Calculations on Ni2MgPuAs2 [P-3m1] with hybrid DFT (HSE06) yield a theoretical band gap of 0.00 eV.
With hybrid DFT (HSE06), we obtain for TiRhSr2O6 [Fm-3m] a theoretical band gap of 0.00 eV.
With DFT (r2SCAN), we obtain for Tl3Ac2Ba [P4/mmm] a theoretical band gap of 0.00 eV.
With DFT (r2SCAN), we obtain for RhLaSi [P2_1/c] a theoretical band gap of 0.00 eV. Experimentally, RhLaSi (cubic, P213) has a band gap of 0 eV (a metal, no gap).